Calculated properties

Calculations on InNbF8 [Amm2] with PET-MAD-S 1.6+D3(BJ) (machine-learned potential) yield a G_Hill of 31.59 GPa, a polycrystalline Young's modulus (Hill) of 77.21 GPa, a Hill-averaged Poisson ratio of 0.222, a longitudinal wave velocity of the polycrystalline aggregate of 4.270 km/s, a polycrystalline transverse sound velocity of 2.552 km/s and a Debye characteristic temperature from elastic data of 364.1 K.

Calculations on NpOs2Si2 [I4/mmm] with r2SCAN (remark: doubtful) yield a G_Hill of 90.18 GPa, a polycrystalline Young's modulus (Hill) of 230.6 GPa, an elastic constant C11 of 289.4 GPa, an elastic constant C12 of 137.4 GPa, an elastic constant C13 of 108.6 GPa and an elastic constant C33 of 278.3 GPa.

Calculations on Al5PAs3Sb [Imm2] (at the lattice parameters of Ga5PAs3Sb) with GFN1-xTB (tight binding) yield a G_Hill of 24.93 GPa, a polycrystalline Young's modulus (Hill) of 61.52 GPa, a Hill-averaged Poisson ratio of 0.234, a longitudinal wave velocity of the polycrystalline aggregate of 4.558 km/s, a polycrystalline transverse sound velocity of 2.687 km/s and a Debye characteristic temperature from elastic data of 304.6 K.

With PBEsol, we obtain for Tl2O6BrCl [R3m] a G_Hill of 9.85 GPa, a polycrystalline Young's modulus (Hill) of 25.16 GPa, an elastic constant C11 of 43.68 GPa, an elastic constant C12 of 18.26 GPa and an elastic constant C13 of 13.04 GPa.

With PET-OMat-S (machine-learned potential), we obtain for CaAuCd3 [I4mm] a G_Hill of 9.05 GPa, a polycrystalline Young's modulus (Hill) of 25.47 GPa, an elastic constant C11 of 43.97 GPa, an elastic constant C12 of 43.30 GPa, an elastic constant C13 of 39.37 GPa and an elastic constant C33 of 97.45 GPa.

With PBEsol, we obtain for TiMnIrGe [F-43m] a G_Hill of 107.8 GPa, a polycrystalline Young's modulus (Hill) of 282.0 GPa, an elastic constant C11 of 393.4 GPa, an elastic constant C12 of 169.0 GPa, an elastic constant C44 of 105.0 GPa and a Hill-averaged Poisson ratio of 0.307.

With SevenNet-0 (machine-learned potential), we obtain for Mg3Pt2Al4 [C2/m] a G_Hill of 24.12 GPa, a polycrystalline Young's modulus (Hill) of 65.87 GPa, a Hill-averaged Poisson ratio of 0.365, a longitudinal wave velocity of the polycrystalline aggregate of 4.282 km/s, a polycrystalline transverse sound velocity of 1.973 km/s and a Debye characteristic temperature from elastic data of 257.4 K.

With SevenNet-0 (machine-learned potential), we obtain for Ti2CuAl2 [R3m] a G_Hill of 18.55 GPa, a polycrystalline Young's modulus (Hill) of 52.59 GPa, an elastic constant C11 of 130.2 GPa, an elastic constant C12 of 87.64 GPa, an elastic constant C13 of 89.07 GPa and an elastic constant C33 of 168.1 GPa.

Calculations on Ba3SrPd2O6 [C2] with MACE-MPA-0 (machine-learned potential) yield a G_Hill of 37.12 GPa, a polycrystalline Young's modulus (Hill) of 96.07 GPa, a Hill-averaged Poisson ratio of 0.294, a longitudinal wave velocity of the polycrystalline aggregate of 4.468 km/s, a polycrystalline transverse sound velocity of 2.414 km/s and a Debye characteristic temperature from elastic data of 308.6 K.

Calculations on Cd3Zn3SeTe5 [P3m1] with PET-MAD-S 1.6 (machine-learned potential) yield a G_Hill of 17.58 GPa, a polycrystalline Young's modulus (Hill) of 46.38 GPa, an elastic constant C11 of 65.39 GPa, an elastic constant C12 of 30.92 GPa, an elastic constant C13 of 26.97 GPa and an elastic constant C33 of 85.98 GPa.

Calculations on Sb4TeSe3I4 [P3m1] with PET-OMAD-S+D3(BJ) (machine-learned potential) yield a G_Hill of 14.48 GPa, a polycrystalline Young's modulus (Hill) of 37.36 GPa, an elastic constant C11 of 54.41 GPa, an elastic constant C12 of 18.52 GPa, an elastic constant C13 of 19.89 GPa and an elastic constant C33 of 42.75 GPa.

Calculations on WCu7 [Fm-3m] (at the lattice parameters of WRh7) with r2SCAN (remark: doubtful: the run may have ended in a false, metastable or unconverged electronic or spin state) yield a G_Hill of 41.22 GPa, a polycrystalline Young's modulus (Hill) of 111.4 GPa, an elastic constant C11 of 154.6 GPa, an elastic constant C12 of 110.4 GPa and an elastic constant C44 of 62.48 GPa.

Calculations on LuBiO4 [P2/c] with SevenNet-l3i5 (machine-learned potential) (remark: doubtful) yield a G_Hill of 23.03 GPa, a polycrystalline Young's modulus (Hill) of 65.23 GPa, a Hill-averaged Poisson ratio of 0.416, a longitudinal wave velocity of the polycrystalline aggregate of 4.088 km/s, a polycrystalline transverse sound velocity of 1.548 km/s and a Debye characteristic temperature from elastic data of 222.9 K.

Calculations on Li2PbF6 [P-31m] with PBEsol yield a G_Hill of 33.39 GPa, a polycrystalline Young's modulus (Hill) of 84.26 GPa, an elastic constant C11 of 93.48 GPa, an elastic constant C12 of 32.88 GPa and an elastic constant C13 of 44.79 GPa.

Calculations on Ta2Co3Si [P63/mmc] with MACE-MPA-0 (machine-learned potential) yield a G_Hill of 118.2 GPa, a polycrystalline Young's modulus (Hill) of 307.2 GPa, an elastic constant C11 of 465.9 GPa, an elastic constant C12 of 176.6 GPa, an elastic constant C13 of 149.6 GPa and an elastic constant C33 of 418.4 GPa.

Calculations on TiCo3Pt5 [Imm2] with SevenNet-l3i5 (machine-learned potential) yield a G_Hill of 72.23 GPa, a polycrystalline Young's modulus (Hill) of 194.5 GPa, a Hill-averaged Poisson ratio of 0.346, a longitudinal wave velocity of the polycrystalline aggregate of 4.428 km/s, a polycrystalline transverse sound velocity of 2.146 km/s and a Debye characteristic temperature from elastic data of 297.1 K.

Calculations on Ga3Al2P4As [R3m] with PET-MAD-S 1.6 (machine-learned potential) yield a G_Hill of 46.22 GPa, a polycrystalline Young's modulus (Hill) of 115.2 GPa, an elastic constant C11 of 146.2 GPa, an elastic constant C12 of 45.22 GPa, an elastic constant C13 of 35.66 GPa and an elastic constant C33 of 156.3 GPa.

Calculations on CoAuPd4Sn6 [P-3m1] with MACE-MPA-0 (machine-learned potential) yield a G_Hill of 26.53 GPa, a polycrystalline Young's modulus (Hill) of 72.45 GPa, an elastic constant C11 of 112.0 GPa, an elastic constant C12 of 84.54 GPa, an elastic constant C13 of 68.24 GPa and an elastic constant C33 of 143.2 GPa.

Calculations on SrMgZnSb2 [Cmc21] with PET-MAD-S 1.6 (machine-learned potential) yield a G_Hill of 23.65 GPa, a polycrystalline Young's modulus (Hill) of 59.95 GPa, a Hill-averaged Poisson ratio of 0.268, a longitudinal wave velocity of the polycrystalline aggregate of 3.809 km/s, a polycrystalline transverse sound velocity of 2.146 km/s and a Debye characteristic temperature from elastic data of 236.3 K.

Calculations on Pd2Pt6Zr [Imm2] with PET-MAD-S 1.6 (machine-learned potential) yield a G_Hill of 71.06 GPa, a polycrystalline Young's modulus (Hill) of 190.0 GPa, a Hill-averaged Poisson ratio of 0.337, a longitudinal wave velocity of the polycrystalline aggregate of 4.087 km/s, a polycrystalline transverse sound velocity of 2.026 km/s and a Debye characteristic temperature from elastic data of 270.3 K.

With SevenNet-l3i5 (machine-learned potential), we obtain for Mn3Co4Pb [P4/mmm] (remark: doubtful: it relaxed to a cell whose proportions differ from the given one's by over 8%) a G_Hill of 54.90 GPa, a polycrystalline Young's modulus (Hill) of 144.3 GPa, an elastic constant C11 of 198.1 GPa, an elastic constant C12 of 120.3 GPa, an elastic constant C13 of 121.6 GPa and an elastic constant C33 of 121.2 GPa.

Calculations on InAl4NAs4 [Imm2] with SevenNet-0 (machine-learned potential) yield a G_Hill of 26.93 GPa, a polycrystalline Young's modulus (Hill) of 70.63 GPa, a Hill-averaged Poisson ratio of 0.311, a longitudinal wave velocity of the polycrystalline aggregate of 4.880 km/s, a polycrystalline transverse sound velocity of 2.554 km/s and a Debye characteristic temperature from elastic data of 305.5 K.

Calculations on Zn4STe3 [P3m1] with Stillinger-Weber (force field) yield a G_Hill of 28.86 GPa, a polycrystalline Young's modulus (Hill) of 76.71 GPa, an elastic constant C11 of 127.1 GPa, an elastic constant C12 of 64.22 GPa, an elastic constant C13 of 47.78 GPa and an elastic constant C33 of 105.5 GPa.

Calculations on Pt12In2AlGa [I4/mmm] with SevenNet-l3i5 (machine-learned potential) yield a G_Hill of 56.97 GPa, a polycrystalline Young's modulus (Hill) of 156.8 GPa, an elastic constant C11 of 303.5 GPa, an elastic constant C12 of 160.2 GPa, an elastic constant C13 of 178.2 GPa and an elastic constant C33 of 268.2 GPa.